{"compound": "SnCaS3", "space_group": "Pnma", "method": "r2SCAN", "remark": "without LO-TO splitting", "highest zone-center phonon frequency [cm-1]": 331}
{"compound": "Ga4MgP4S", "space_group": "R3m", "method": "PET-MAD-S 1.6 (machine-learned potential)", "remark": "without LO-TO splitting", "highest zone-center phonon frequency [cm-1]": 417}
{"compound": "As5AlN3P3", "space_group": "P3m1", "method": "r2SCAN", "remark": "without LO-TO splitting", "highest zone-center phonon frequency [cm-1]": 660}
{"compound": "Sn8Cu2AuAg", "space_group": "I4/mmm", "method": "r2SCAN", "remark": "without LO-TO splitting", "highest zone-center phonon frequency [cm-1]": 147}
{"compound": "BiAlNb6", "space_group": "Pm-3", "method": "PBEsol", "remark": "without LO-TO splitting", "highest zone-center phonon frequency [cm-1]": 272}
{"compound": "Na2LiRhH6", "space_group": "P-3m1", "system": "+1.6% biaxial strain in the (0001) plane", "method": "PBEsol", "remark": "without LO-TO splitting", "highest zone-center phonon frequency [cm-1]": 1890}
{"compound": "Si", "space_group": "P2_1/m", "system": "at 4 GPa", "method": "PBEsol", "remark": "without LO-TO splitting", "highest zone-center phonon frequency [cm-1]": 565, "lab value": "Si (Fd-3m) at ambient pressure: highest zone-centre phonon = 520 cm⁻¹ (Raman scattering)"}
{"compound": "SnAuSb", "space_group": "P3m1", "system": "at 3 GPa", "method": "PET-MAD-S 1.6 (machine-learned potential)", "remark": "doubtful: it relaxed to a cell whose proportions differ from the given one's by over 8%; without LO-TO splitting", "highest zone-center phonon frequency [cm-1]": 143}